formula	space group	functional	formation energy per atom [eV per atom]
Sc2Pt2Sn	P3m1	r2SCAN	-1.13